Task: estimate the r2SCAN result for the (11-20) surface of MgCuP in P63mc (3.9 Å film).
Answer: electron affinity χ 3.70 eV

Q: What does HSEsol give for the (0 1 0) facet of PbCdOCl<sub>2</sub> in P2<sub>1</sub>/c, No. 14 (film thickness 12.1 Å)?
A: The electron affinity χ is 3.40 eV.

Q: What does HISS give for the (11-20) facet of LiSnBr<sub>3</sub> in R3c, No. 161 (film thickness 14.4 Å)?
A: The electron affinity χ is 3.43 eV.

Task: estimate the HLE16 result for the (11-20) facet of RbGeSbBr<sub>6</sub> in P312, No. 149 (film thickness 7.2 Å).
Answer: electron affinity χ 4.88 eV

Q: What does SCAN+rVV10 give for a free-standing 2D crystal of ordered W<sub>0.5</sub>Mo<sub>0.5</sub>STe in P2/m, No. 10 (layer count 1) (remark: doubtful)?
A: The electron affinity χ is 3.22 eV.

Task: estimate the HSE06 result for the (0 0 1) facet of RbZnI<sub>3</sub> in C2/m, No. 12 (film thickness 5.8 Å).
Answer: electron affinity χ 1.97 eV

Task: estimate the LDA result for the (0 1 0) facet of BaMgF<sub>4</sub> in Cmcm, No. 63 (film thickness 14.4 Å).
Answer: electron affinity χ 2.06 eV

Task: estimate the HSE06 result for the (11-20) surface of ScSH in P-6m2 (3.5 Å film).
Answer: electron affinity χ 5.36 eV

Task: estimate the TASK result for the (110) surface of Ag2GeTe3 in Cmc21 (19.8 Å film).
Answer: electron affinity χ 4.32 eV

Q: What does HISS give for the (11-20) facet of ScCuSe<sub>2</sub> in P3m1, No. 156 (film thickness 11.7 Å)?
A: The electron affinity χ is 3.45 eV.

Task: estimate the HSE06+D3 result for a free-standing 2D crystal of RhGaSe<sub>3</sub> in P2<sub>1</sub>/m, No. 11 (3-layer-thick film).
Answer: electron affinity χ 4.43 eV

Q: What does HISS give for the (11-20) facet of CuCoS<sub>2</sub> in R-3m, No. 166 (film thickness 8.3 Å)?
A: The electron affinity χ is 4.79 eV.

Q: What does HSE06+D3 give for a free-standing 2D crystal of Bi<sub>2</sub>Sb<sub>4</sub>SeTe<sub>8</sub> in Cm, No. 8 (2-layer-thick film) (remark: doubtful)?
A: The electron affinity χ is 4.19 eV.

Task: estimate the HSE06 result for the (11-20) facet of V<sub>2</sub>SnO<sub>6</sub> in P-31m, No. 162 (film thickness 7.3 Å) (remark: doubtful: this k-mesh is coarse for a metal).
Answer: electron affinity χ 5.01 eV

Task: estimate the HSE12s result for the (1 0 1) facet of Ru<sub>2</sub>ZnO<sub>6</sub> in P4<sub>2</sub>/mnm, No. 136 (film thickness 8.1 Å) (remark: doubtful).
Answer: electron affinity χ 6.59 eV

Q: What does PBEsol give for a slab cut parallel to the (11-20) plane of Rb<sub>3</sub>HCl<sub>2</sub> (≈9-Å-thick layer, film plane {110} in the underlying cubic frame, outermost Rb exchanged for Cs)?
A: The electron affinity χ is 0.93 eV.

Task: estimate the MS-PBEl result for the (11-20) facet of ordered In<sub>0.25</sub>Al<sub>0.75</sub>As<sub>0.5</sub>Sb<sub>0.5</sub> in R3m, No. 160 (film thickness 10.6 Å).
Answer: electron affinity χ 4.16 eV

Task: estimate the PBEsol result for the (11-20) surface of Cd3ZnSTe3 in R3m (4.4 Å film).
Answer: electron affinity χ 3.43 eV

Q: What does LDA give for the (0 1 0) facet of CaTi<sub>2</sub>WO<sub>8</sub> in C2/m, No. 12 (film thickness 9.6 Å)?
A: The electron affinity χ is 5.53 eV.

Q: What does TASK give for the (0 0 1) facet of WSi<sub>2</sub>O<sub>6</sub> in C2/c, No. 15 (film thickness 4.8 Å)?
A: The electron affinity χ is 4.76 eV.

Task: estimate the HSE06+D3 result for a sheet of Ga4TeSeS2 in Pm (2 layers) (remark: doubtful).
Answer: electron affinity χ 3.49 eV

Q: What does HSE06 give for the (1 0 0) facet of ordered In<sub>0.6</sub>Ga<sub>0.4</sub>P in I-4m2, No. 119 (film thickness 6.0 Å)?
A: The electron affinity χ is 4.52 eV.

Task: estimate the PBEsol result for the (11-20) facet of CsScMnBr<sub>6</sub> in P312, No. 149 (film thickness 3.4 Å).
Answer: electron affinity χ 3.66 eV

Q: What does PBEsol give for the (0 1 0) facet of MnGa<sub>2</sub>O<sub>4</sub> in C2/m, No. 12 (film thickness 6.0 Å) (remark: not the ground state)?
A: The electron affinity χ is 4.04 eV.